Computed values

HSE12 run on GeTiO4 [Cc, No. 9], +2% biaxial strain in the (100) plane, other dimensions held finished: lowest zone-centre optic mode frequency (negative when imaginary) = 20.49 cm-1
HSE06 run on AlB2N3 [P3m1, No. 156], +0.5% uniaxial strain along [11-20] finished: calculated VBM–CBM gap = 4.39 eV
PBEsol run on Hf3Cu [P4/mmm, No. 123] finished: Debye temperature derived from elastic moduli = 252.8 K
PET-OMAD-S (machine-learned potential) run on Zr3Pd4Bi3As [I222, No. 23] finished: bulk modulus = 100 GPa
HSE06 run on C7Ge4Si [P3m1, No. 156] finished: DOS within ~0.4 eV of E_F = 0.084 states/eV per atom
LDA run on Cd6S3Se2Te [P3m1, No. 156] (remark: doubtful: it includes the strain energy of another functional's geometry) finished: E_form = -0.54 eV per atom
HSE06 run on MgTi2O4 spinel [Fd-3m, No. 227] finished: average volume per atom = 10.7 A^3/atom
rVV10 run on K3VSe4 [I-43m, No. 217] finished: average volume per atom = 30.6 A^3/atom
PET-MAD-S 1.6 (machine-learned potential) run on CaZnAsH [R-3m, No. 166] finished: average volume per atom = 17.8 A^3/atom
r2SCAN+SOC run on TiIrGe [P-6m2, No. 187], -0.75% uniaxial strain along [0001] finished: average volume per atom = 14.9 A^3/atom
RPA@r2SCAN run on CdAl3N [Pm-3m, No. 221] (remark: doubtful: it includes the strain energy of another functional's geometry) finished: E_form = 0.14 eV per atom
PBEsol run on Sr2ZnCdO2S2 [Cm, No. 8] finished: transverse sound velocity v_t of the polycrystalline aggregate = 2.466 km s⁻¹, Debye temperature derived from elastic moduli = 301.0 K
PBEsol run on CaMgIn [P4/nmm, No. 129], at 2 GPa finished: average volume per atom = 25.9 A^3/atom
r2SCAN run on Y3PSe2 [C2/m, No. 12] finished: average volume per atom = 23.6 A^3/atom
r2SCAN run on IrPd [R-3m] finished: intrinsic resistivity at 300 K = 9.8 micro-ohm cm
HSE06 run on Ti2CuGe [P4/mmm, No. 123], -0.5% biaxial strain in the (001) plane finished: DOS within ~0.2 eV of E_F = 0.677 states/eV per atom, ⟨v_F⟩ = 3.452 10⁵ m/s, E_strain = 0.431 meV atom⁻¹, average in-plane stress (tensile positive) = -0.938 GPa
OFR2 run on TaNbGe [Fmmm, No. 69] finished: average volume per atom = 16.7 A^3/atom
r2SCAN run on Sc6AlN7 [Immm, No. 71], -1.6% biaxial strain in the (001) plane finished: average volume per atom = 10.7 A^3/atom
rSCAN run on SrCaAuBi [F-43m, No. 216] finished: reciprocal of the direction-averaged inverse hole effective mass = 0.124 m0
G0W0+BSE run on RbK2Br3 [P-3m1, No. 164] finished: exciton binding energy (lowest direct state) = 0.927 eV, E_opt (first bright exciton) = 6.493 eV, n at 589 nm including e–h interaction = 1.631
LDA run on BiTeF [P6_3mc, No. 186] finished: bulk modulus = 39 GPa
r2SCAN run on Sr2CuSn3 [Cm, No. 8] finished: electron-phonon interaction constant lambda = 0.814, electron mean free path at 300 K = 2.673 nm
r2SCAN run on SnSiS2Se2 [C2] (remark: without LO-TO splitting) finished: highest-frequency Γ mode without LO–TO splitting = 524 cm-1
BEEF-vdW run on TiWCu [P4/nmm, No. 129], +1.2% biaxial strain in the (110) plane finished: DOS within ~0.2 eV of E_F = 0.548 states/eV per atom, E_strain = 3.929 meV atom⁻¹, average in-plane stress (tensile positive) = 3.550 GPa